Simulation summary

Within DFT (PBEsol), a neutral phosphorus vacancy (next to 4 In) in triclinic GaIn₄P₂Sb₃ (P1) (30 atoms per supercell, pure elements as reference) is found to have a ΔE_f of 2.06 eV.

tetragonal Ga₄Ge₂LaRh (P4/mmm) was studied in r2SCAN meta-GGA, where its elastic constant C11 equals 127.7 GPa, its elastic constant C12 equals 76.84 GPa, its elastic constant C13 equals 74.43 GPa, its elastic constant C33 equals 134.0 GPa and its elastic constant C44 equals 36.69 GPa.

rhombohedral CGe₄(112̄0) surface (R3̄m) (film thickness 5.6 Å) was studied in HSE06 hybrid DFT, where its computed bandgap energy equals 0.00 eV.

Within HSE06 hybrid DFT, chlorine at the selenium position in tetragonal AuCo₂Se₄ (I4₁/amd) (1 out of 16) is found to have a substitution energy E_sub of -0.31 eV.

Within DFT (PBEsol), monoclinic InPt₂SbSr(010) surface (P2₁/m) (film thickness 4.5 Å) is found to have a computed bandgap energy of 0.00 eV.

Within rVV10, antimony at the tellurium position (site 4 of 4) in monoclinic Pb₄SSnTe₄ (Cm) (1 out of 12) is found to have a substitution energy E_sub of 1.23 eV.

orthorhombic Co₂MoSi₃Ti₃(010) surface (Amm2) (film thickness 10.7 Å) was studied in HSE06 hybrid DFT, where its computed bandgap energy equals 0.00 eV.

Within r²SCAN+SOC, monoclinic Mo₆Nb₃W(100) surface (P2₁/m) (film thickness 15.0 Å) (remark: doubtful: it includes the strain energy of another functional's geometry) is found to have a surface energy γ of 3.21 J/m2.

Within r2SCAN meta-GGA, the (010) surface of Mg2GeO4 (Pbam) (13.5 Å film) is found to have an IP of 6.72 eV.

Scandium at the strontium position in orthorhombic Cu₂O₃Sr (Cmmm) (1 out of 9) was studied in DFT (PBEsol), where its DOS near E_F (about ±0.4 eV) equals 0.316 states/eV per atom.

Within HSE06 hybrid DFT, orthorhombic HfN₅Sc₄ (Immm) is found to have a computed bandgap energy of 0.00 eV.

Within PET-OMat-S+D3(BJ) (machine-learned potential), In substituting for Si in Gd2Si2O7 (C2/m) (1 in 6) is found to have a substitution energy E_sub of 6.49 eV.

tetragonal AlCu₃Sc₂Se₈Si (P4̄) was studied in HSE06 hybrid DFT (remark: doubtful: it includes the strain energy of another functional's geometry), where its mixing enthalpy with respect to P4̄ Cu₃Sc₃SiSe₈ and P4̄ Cu₃Al₃SiSe₈ equals 2.077 meV per atom.

monoclinic Ag₆AuCu₃ (C2) was studied in GAM (remark: doubtful: it includes the strain energy of another functional's geometry), where its E_form equals 0.11 eV/atom.

Within DFT (PBEsol), tetragonal In₂TaTi (P4/mmm) is found to have a B_0 of 131 GPa.

L21 GeMn₂Ti was studied in SevenNet-l3i5 (machine-learned potential), where its average volume per atom equals 12.7 Å³ per atom.